Compound & Symmetry & Theory & Remark & ΔE$_f$ [eV/atom] & measured \\
\hline
Cu2HgSiSe2Te2 & Aem2 & GGA-PBEsol & - & -0.1 & - \\
Ru$_4$Au$_5$ & I4/mmm & GGA-PBEsol & - & 0.3 & - \\
Cu8Co & I4/mmm & r2SCAN meta-GGA & - & 0.1 & - \\
InB3N2P2 & Pmm2 & RPA@r2SCAN & - & 0.1 & - \\
NaHSe & P2$_1$/m & RPA@r2SCAN & doubtful: it includes the strain energy of another functional's geometry & -0.7 & NaHSe (II, R-3m): formation enthalpy = -116.3 kJ/mol, or -0.4018 eV/atom \\
Au$_2$N$_2$C$_2$SO & Pm & rev-vdW-DF2 & - & 0.1 & - \\
Mn$_{13}$Co$_2$ & C2/m & PET-OMat-S (machine-learned potential) & - & 0.0 & - \\
Ti$_6$FeGa$_2$ & P-62m & r2SCAN+rVV10 & - & -0.3 & - \\
RhAl$_3$ & P6$_3$/mmc & GGA-PBEsol & - & -0.6 & - \\
Ga$_3$Al$_2$P$_4$As & R3m & PET-MAD-S 1.6 (machine-learned potential) & - & -0.6 & - \\
BaAl2ZrO6 & R32 & DFT-LDA & doubtful: it includes the strain energy of another functional's geometry & -3.5 & - \\
Nb$_2$V$_2$C$_3$ & C2/m & r2SCAN meta-GGA & - & -0.7 & - \\